According to PBEsol, the (110) surface of fluorite-type Al2Cu (space group Fm-3m) (6.1 Å film) has a work function of 4.54 eV. According to PBE, the (10-10) surface plane of rhombohedral NbMn (space group R-3m) (film 3.4 angstroms in thickness) (remark: doubtful) has a work function of 4.31 eV. At the HSE06 level, the (100) surface of marcasite-type RuP2 (space group Pnnm) (7.7 Å film) (remark: doubtful: the step to a band edge, which was taken from another method's bands, may not hold here) shows a work function of 5.13 eV. According to PBE, the (010) surface plane of orthorhombic TiTaAl₄ (space group Amm2) (film 9.7 angstroms in thickness) has a work function of 4.31 eV. When the (111) surface of Nb (Im-3m) is measured, the work function is 4.36 eV (bcc, single crystal, (111) face). According to r2SCAN, the (111) surface plane of bcc niobium (film 8.5 angstroms in thickness) has a work function of 3.72 eV. At the PBE level, a (100) film of Pt2GeSi (about 8 Å thick ({110} on the underlying tetragonal axes), with Sn for the outermost Ge) shows a work function of 4.30 eV. At the revPBE level, the (110) surface plane of orthorhombic TiVSi₄ (space group F222) (film 4.1 angstroms in thickness) shows a work function of 3.83 eV. At the PBEsol level, the (11-20) surface of Zr2CS MAX phase (space group P63/mmc) (8.5 Å film) shows a work function of 3.25 eV.